Simulation summary

Si, vacancy–O complex (V<sub>Si</sub>–O<sub>i</sub>), net spin 0 μB at charge 0 and 1 μB at charge -1
functional: hybrid DFT (HSE06)
generalized coordinate change ΔQ, charge states 0/-1: 2.46 amu^½ Å
largest atomic displacement between the 0 and -1 charge states: 0.21 Å

CO adsorbate layer on the mixed Mo–N termination of β-Mo<sub>2</sub>N(001), 1.08 nm² cell
functional: r2SCAN+rVV10//rev-vdW-DF2
remark: not checked against measurements; the surface itself rearranges; at best metastable in rev-vdW-DF2
coverage-averaged adsorption energy at 14.8/nm², per adsorbate, negative when stable: -1.23 eV

amorphous InGaZnO<sub>4</sub> generated with a cooling rate of 3 K/ps, Zn atom (bonded to 4 O; 3.58 Å from the defect) at interstitial H (charge -1; as H on metal; nearest metals Zn at 1.8 Å, In at 2.0 Å, Zn at 2.1 Å, Ga at 3.1 Å and Ga at 3.4 Å)
functional: LAK on r2SCAN geometries
remark: such values missed their lab check; a learned potential made the glass; usually not the lowest form at this charge; includes a lasting rearrangement of the glass
⁶⁷Zn C_Q: -22.6 MHz

a free-standing (110) film of 8 cation layers cut from polar orthorhombic (Pca21) HfO2, polar axis c, 1×2 cell, bare
functional: r2SCAN+rVV10
remark: not checked against measurements
surface stress component parallel to the 5.04 Å lattice vector (positive = tensile): -2.68 N/m
surface stress τ transverse to the 5.04 Å unit-cell edge (τ > 0 tensile): 0.82 N/m
absolute off-diagonal component of the surface stress tensor, with one axis along the 5.04 Å cell edge: 0.00 N/m

In-Ga-Zn oxide (amorphous, 2:1:1 metal atomic ratio), O atom (of a hydroxyl; neighbours In at 2.13 Å (which has 5 O), In at 2.13 Å (6 O), In at 2.53 Å (3 O); H at 1.005 Å; 1.0 Å from the defect) at interstitial H (charge -1; as a hydroxyl; nearest metals In at 2.6 Å, In at 2.6 Å, Ga at 2.6 Å, In at 3.0 Å and In at 3.1 Å)
functional: HSE06 on r2SCAN geometries
remark: such values missed their lab check; a learned potential made the glass; it may ionize in a larger cell; metals trap two of the electrons, and in HSE06 such forms are almost never as stable as charge +1; includes a lasting rearrangement of the glass
¹⁷O QCC (C_Q): -3.96 MHz
electric-field-gradient (EFG) asymmetry η: 0.52

cyclo[CH<sub>2</sub>CH<sub>2</sub>CH<sub>2</sub>CH<sub>2</sub>CH<sub>2</sub>]/NiSi<sub>2</sub>(111) adsorption system (Si-terminated surface)
functional: rev-vdW-DF2
remark: this method missed its lab check
chemisorption or physisorption energy (negative if bound): -0.40 eV
formation energy relative to CH<sub>4</sub>(g) and H<sub>2</sub>(g): 3.06 eV

In-Ga-Zn oxide (amorphous, 2:1:2 metal atomic ratio), Zn atom (bonded to 4 O; 3.67 Å from the defect) at an O vacancy holding one H (charge +1; as H on metal; the missing O was bonded to 2 In and 2 Zn; nearest metals Zn at 1.8 Å, Zn at 1.9 Å, In at 2.2 Å, In at 2.6 Å and Ga at 3.4 Å)
functional: LAK on r2SCAN geometries
remark: such values missed their lab check; a learned potential made the glass
⁶⁷Zn C_Q: 31.0 MHz

Ge, In at a substitutional site (In<sub>Ge</sub>), in its lowest form at each charge
functional: DFT (r2SCAN)
isotropic elastic dipole in charge state -1 with the Fermi level at the VBM (positive for lattice expansion): 5.1 eV

Zn<sub>2</sub>SiO<sub>4</sub> in the amorphous state, reaction Si-O + HF → Si-F + H-O of one molecule with one Si-O bond, at one 1.65 Å bond picked for a low product, with the attacked Si bonded to 4 O, and the leaving O to 1 Si and 2 Zn at angles of 119° and 123° to the bond
functional: r2SCAN+rVV10
remark: this method missed its lab check on reaction energies; a learned potential made the glass; other bonds change too; the search is unsure in glasses with a metal; the molecule splits at another bond first
Gibbs energy of reaction Δ<sub>r</sub>G (25 °C, all partial pressures 1 bar): -0.62 eV
Gibbs energy of reaction Δ<sub>r</sub>G (400 °C, all partial pressures 1 bar): -0.06 eV
Gibbs energy of reaction Δ<sub>r</sub>G (900 °C, all partial pressures 1 bar): 0.65 eV

the gas-phase dissociative ionization e⁻ + Co(C2Me2)(CO)(NO) → Co(C2Me2)(CO)⁺ + NO + 2 e⁻, C2Me2: 2-butyne
functional: PBE0-D3(BJ)//ωB97X-D3(BJ)
remark: not checked against measurements
thermochemical onset at 0 K: 8.22 eV

β-Si3N4(0001) with 6.0 NH2 and 6.0 NH per nm², surface N atom (bonded to H and Si, and to Si of the adsorbate; donating an H bond to N; level with the adsorbate-free surface's top heavy atom) beside the adsorbed product of the step N-SiH2(NEt2)* + H → N-SiH2(NEtCHMe)* + H2 (earlier: SiH2(NEt2)2 binds at N-H and loses NEt2 as HNEt2), coverage 0.67 per nm²
functional: PBEsol ΔSCF on r2SCAN+rVV10 geometries
remark: its lab check passed, but had no case like this; the product may have lower forms
BE(N 1s) relative to E<sub>vac</sub> of the surface prior to adsorption (single-line experimental calibration): 401.52 eV
XPS chemical shift of N 1s from the substrate component: 0.97 eV

monoclinic (P21/c) HfO2 with La on 6.25% of the cation sites, Ce on 3.12% of the cation sites and compensating vacancies on 1.56% of the O sites, stress-free, one quasi-random Hf29La2CeO63 cell
functional: DFT (r2SCAN)
mean static relative permittivity at constant strain: 19.4
lowest principal static dielectric constant at constant strain: 16.4
intermediate principal component of the static permittivity tensor (clamped): 20.3
largest principal static dielectric constant at fixed strain: 21.6

gaseous TiCp(OMe)⁺, cation of: (cyclopentadienyl)(methoxo)titanium
functional: ωB97M-V//ωB97X-D3(BJ)
spin multiplicity of the ground state: 2

free pair of neutral gallium and palladium atoms, lowest electronic state found, relative to the separate atoms
functional: scalar-relativistic r2SCAN
remark: not checked against measurements
E<sub>int</sub> at R = 1.3 Å: 35.98 eV
E<sub>int</sub> at R = 1.4 Å: 21.11 eV
E<sub>int</sub> at R = 1.5 Å: 11.74 eV
E<sub>int</sub> at R = 1.6 Å: 5.831 eV
E<sub>int</sub> at R = 1.8 Å: -0.184 eV
E<sub>int</sub> at R = 2 Å: -2.358 eV

reaction Ru(PhEt)(chd)* → Ru(cyclo[CH2CHCHCHCHCH])(PhEt)* + H* on Ru(0001), PhEt: ethylbenzene, chd: 1,3-cyclohexadiene
functional: optB88-vdW//rev-vdW-DF2
remark: the same calculation in rev-vdW-DF2 missed its lab check
forward barrier E<sub>a</sub>,fwd, referenced to the adsorbed reactant: 1.04 eV
energy of the activated complex relative to the reactant in the gas phase: -0.81 eV

2H-WSe<sub>2</sub>, Fe on the W site (Fe<sub>W</sub>)
functional: r2SCAN+rVV10
nearest-neighbour Fe–Se distance, charge state +1: 2.40 Å
off-center distance of the Fe dopant, charge state +1: 0.12 Å
nearest-neighbour Fe–Se distance, charge state -1: 2.39 Å
off-center distance of the Fe dopant, charge state -1: 0.17 Å
nearest-neighbour Fe–Se distance, charge state -2: 2.40 Å
off-center distance of the Fe dopant, charge state -2: 0.06 Å

reaction Ru(C<sub>6</sub>H<sub>6</sub>)* → Ru* + C<sub>6</sub>H<sub>6</sub>* on Al-terminated RuAl(100)
functional: harmonic transition-state theory on optB88-vdW//rev-vdW-DF2
remark: the same calculation in rev-vdW-DF2 missed its lab check on barriers; only an estimate, as no saddle converged
200 °C forward rate constant, log10(k/s⁻¹): -7.3
300 °C forward rate constant, log10(k/s⁻¹): -3.8
400 °C forward rate constant, log10(k/s⁻¹): -1.3
log10 of the reverse rate coefficient in s⁻¹ per surface site at 300 °C, for unit coverages of the reacting species: 5.5

Si<sub>27</sub>C<sub>18</sub>O<sub>45</sub>H<sub>54</sub> model of porous organosilicate glass (SiCOH) with two methyls for every three silicon atoms, reaction Si-O + HF → Si-F + H-O of one molecule with one Si-O bond, at one 1.62 Å bond picked as typical, with the attacked Si bonded to 3 O and 1 C, and the leaving O to 2 Si at an angle of 139° to the bond
functional: rev-vdW-DF2 on r2SCAN+rVV10 geometries
remark: barely checked against measurements; the glass is a bond-switching model; probably about 0.2 eV too low, to judge by coupled cluster on molecules; the highest of 2 saddles
relative TS energy ΔE<sub>TS</sub> (w.r.t. the gas-phase reactant and guest-free glass): 0.90 eV
transition-state energy above the molecule's lowest state beside the bond: 1.36 eV

α-Al2O3 in R-3c, Be migration by the vacancy mechanism, path: the lowest for long-range travel within one plane, on Al's site, paired with a vacancy of Al, charge -4
functional: DFT (r2SCAN)
remark: the pair may not be bound; not checked against measurements
migration barrier E<sub>m</sub>: 2.10 eV

amorphous-phase Mo<sub>80</sub>C<sub>20</sub>, melt-quenched, atoms at rest
functional: LDA + Kubo-Greenwood on PBEsol geometries
remark: the same calculation in r2SCAN missed its lab check on glasses; a learned potential made the glass
ρ(T → 0): 116 uOhm cm

CHF<sub>2</sub>O⁻(g) → HCOF⁻(g) + F(g), parent molecule: difluoromethoxy radical
functional: ωB97M-V//ωB97X-D3(BJ)
remark: not checked against measurements
E<sub>diss</sub> at 0 K: 5.45 eV

splitting of surface-bound Al(C<sub>2</sub>H<sub>5</sub>)(acac) into Al(C<sub>2</sub>H<sub>5</sub>) and acac adsorbates on the Al<sub>3</sub>Sc(111) surface terminated by aluminum and scandium, acac: acetylacetonate
functional: rev-vdW-DF2
remark: this method missed its lab check; the saddle has no imaginary mode on a rigid slab
forward barrier E<sub>a</sub>,fwd, referenced to the adsorbed reactant: 0.54 eV

amorphous ternary oxide containing indium and gallium in a mole ratio of 1 to 1, O atom (bonded to 2 In and 1 Ga; 2.86 Å from the defect) at interstitial H (charge -1; as H on metal; nearest metals In at 1.7 Å, In at 2.0 Å, Ga at 3.2 Å, Ga at 3.5 Å and In at 3.5 Å)
functional: DFT (r2SCAN)
remark: not checked against measurements; a learned potential made the glass; usually not the lowest form at this charge; includes a lasting rearrangement of the glass; without the cell's charged background, about 0.2 eV higher per unit of positive charge; with the core hole its sign may differ
O 1s BE shift (initial state only) vs. mean O BE of the defect-free film: -0.13 eV
initial-state ΔBE(O 1s) vs. the same atom without the defect: 0.11 eV

bixbyite In<sub>2</sub>O<sub>3</sub>, Y on the In site (Y<sub>In</sub>), charge +1, spin 1/2, on the In site with 6 O at a mean 2.19 Å, about C2 symmetry, nucleus: O with 4 In at 2.11 to 2.25 Å, 2.9 Å from the atom with the most spin, mean of 2 alike
functional: PBEsol on HSE06 geometries
isotropic ¹⁷O HFCC: 0.20 MHz
axial component of the ¹⁷O hyperfine tensor, (A∥ − A<sub>iso</sub>)/2: -6.59 MHz
nuclear quadrupole coupling constant of ¹⁷O: -1.99 MHz
net spin within the atom's Voronoi cell: 0.040 electrons

amorphous In-Zn oxide (In:Zn = 5:1), O atom (bonded to 3 In and 1 Zn; 3.10 Å from the defect) at an O vacancy (charge +2; the missing O was bonded to 4 In; nearest metals In at 2.1 Å, In at 2.2 Å, In at 2.3 Å, In at 2.3 Å and In at 3.4 Å)
functional: DFT (r2SCAN)
remark: such values missed their lab check; a learned potential made the glass; includes a lasting rearrangement of the glass
¹⁷O QCC (C_Q): 5.92 MHz
electric-field-gradient (EFG) asymmetry η: 0.19

gaseous W(NMe2)6
functional: PBE0-D3(BJ)
central-atom-to-ligand W-N distance: 2.021 Å
IAO net atomic charge on the central tungsten atom: 1.62 e
QTAIM charge on the central W: 2.74 e

gas-phase reaction HfCpCl3 + SiH3OSiOSiH3 → Hf(SiCl(OSiH3)2)CpCl2, second reactant: a molecular model of a twofold Si, which is a silylene; surface modeled: silica
functional: transition-state theory with Eckart tunneling on PBE0-D3(BJ)//ωB97X-D3(BJ)
remark: not checked against measurements; another of the model's groups binds in the highest saddle, which may lie too low; overstated, as the saddle lies below the reactants
log₁₀ of the rate coefficient in cm³ molecule⁻¹ s⁻¹ at 100 °C in the high-pressure limit: -13.4
log₁₀ of the rate coefficient in cm³ molecule⁻¹ s⁻¹ at 200 °C in the high-pressure limit: -14.2
log₁₀ of the rate coefficient in cm³ molecule⁻¹ s⁻¹ at 300 °C in the high-pressure limit: -14.8
log₁₀ of the rate coefficient in cm³ molecule⁻¹ s⁻¹ at 400 °C in the high-pressure limit: -15.1

reaction Ti(CH3CH(CH3)O)4(NH)* + H* → Ti(CH3CH(CH3)O)3(NH)* + CH3CH(CH3)OH* on N/Ti-terminated TiN(100)
functional: r2SCAN+rVV10//rev-vdW-DF2
remark: this method puts whole depositions too far uphill
reaction energy for separately adsorbed reactants and products: 0.51 eV

SiHCH<sub>3</sub>* → CH<sub>3</sub>* + SiH* on the Si-terminated ZrSi<sub>2</sub>(021) surface (c < a < b)
functional: RPBE//rev-vdW-DF2
forward barrier E<sub>a</sub>,fwd, referenced to the adsorbed reactant: 1.55 eV

P21/c HfO<sub>2</sub> with 9.38% of the cations replaced by Zn, charge-balanced by O vacancies at 4.69% site concentration, stress-free, one quasi-random Hf29Zn3O61 cell
functional: HSE06 on r2SCAN+rVV10 geometries
remark: not checked against measurements
energy referenced to the polar Pca21 structure: -56.2 meV per formula unit

a shorted capacitor of polar (Pca21) HfO2 (001) between RuAl(110) electrodes, 8 cation planes thick, CsCl-type RuAl strained to fit the film, abrupt single-domain model, polarization counted from cubic fluorite
functional: HSE06 band edges on the r2SCAN+rVV10 line-up
remark: this method missed its lab check
Φ<sub>n</sub> (P pointing away from the interface): 2.29 eV
conduction-band offset from the electrode Fermi level (P toward the interface): 2.74 eV
hole Schottky barrier height with polarization pointing away from the interface: 3.88 eV
hole barrier Φ<sub>h</sub> at the interface with positive bound polarization charge: 3.43 eV

pristine Cu(111), reaction CoCp2 → Co(C5H5)* + C5H5* (CoCp2 = bis(cyclopentadienyl)cobalt), 0.88 nm² cell
functional: optB88-vdW//r2SCAN+rVV10
remark: not checked against measurements
energy change of reaction from isolated reactants to adsorbed products: -1.20 eV